Simulation summary

MgZr₃N₄ (space group P6₃/mmc, hexagonal) by PBEsol => magnetization M 0.00 Bohr magnetons per atom
AlTi4N3 (space group P63/mmc) by r²SCAN => magnetization M 0.00 Bohr magnetons per atom
Nb₂GaN (space group P6₃/mmc, hexagonal) by r²SCAN => magnetization M 0.00 Bohr magnetons per atom
YRu₂Si₂ (space group I4/mmm, tetragonal) by r2SCAN+rVV10 => magnetization M 0.00 Bohr magnetons per atom
ScInSe₂ (space group R3̄m, rhombohedral) by r²SCAN => magnetization M 0.00 Bohr magnetons per atom
SrB₂O₄ (space group Pccn, orthorhombic) by r²SCAN => magnetization M 0.00 Bohr magnetons per atom
Cu₂HgSnTe₄ (space group I4̄, tetragonal) by r2SCAN+rVV10 => magnetization M 0.00 Bohr magnetons per atom
KAlO₂ (space group Pna2₁, orthorhombic) by r2SCAN+rVV10 => magnetization M 0.00 Bohr magnetons per atom
YMn₂H (space group C2/m, monoclinic) by PBEsol => magnetization M 0.33 Bohr magnetons per atom
SiS₂ (space group I4̄, tetragonal) by HSE06 => magnetization M 0.00 Bohr magnetons per atom
NdZn₂Ga₂ (space group I4/mmm, tetragonal) by r²SCAN (remark: 4f moments left out) => magnetization M 0.00 Bohr magnetons per atom
LiSi₁₁B₆ (space group Cmce, orthorhombic) by r²SCAN => magnetization M 0.00 Bohr magnetons per atom
antiperovskite Mg₃PN by r²SCAN => magnetization M 0.00 Bohr magnetons per atom
KDy₂CuO₄ (space group P2/m, monoclinic) by r2SCAN+U (remark: 4f moments left out) => magnetization M 0.00 Bohr magnetons per atom
LaCu₉Zn₄ (space group I4/mcm, tetragonal) by r²SCAN => magnetization M 0.00 Bohr magnetons per atom
Ba₄AlTaO₈ (space group P2₁/c, monoclinic) by r²SCAN => magnetization M 0.00 Bohr magnetons per atom